The (100) surface of MgCdSn2P4 [I-4] was studied in r²SCAN+rVV10, where its ionization potential (IP) equals 5.2 eV.

CaHgO₄ [P2₁/c, no. 14] was studied in G₀W₀@r²SCAN, where its one-shot GW gap E_g to which the spectrum is adjusted equals 2.54 eV and its calculated G₀W₀ quasiparticle band gap equals 2.54 eV.

Within HSE06, Ti₂Sr₃BaGe₂O₁₂ [P4/mmm, no. 123] is found to have a calculated smallest direct band-gap energy E_g,dir of 3.39 eV and a calculated band gap with SOC of 3.00 eV.

Within r2SCAN, RbBC₄N₄ [I4₁/a, no. 88] is found to have a bulk elastic modulus of 11 GPa.